{"compound": "LiCdInCl6", "space_group": "P-31c", "method": "r2SCAN meta-GGA", "average Li Bader charge [e]": 0.91, "average Cd Bader charge [e]": 1.27, "average In Bader charge [e]": 1.76, "average Cl Bader charge [e]": -0.66}
{"compound": "Ba6AgSb2I3", "space_group": "C2/m", "method": "r2SCAN+rVV10", "enthalpy of formation [eV/atom]": -1.38}
{"compound": "TaRhPt4", "space_group": "C2/m", "method": "r2SCAN meta-GGA", "average QTAIM atomic volume of Ta [Å3]": 11.7, "average QTAIM atomic volume of Rh [Å3]": 14.1, "average QTAIM atomic volume of Pt [Å3]": 16.4}
{"compound": "TlHoTe2", "space_group": "R-3m", "method": "r2SCAN+rVV10", "electron band mass [m0]": 0.55}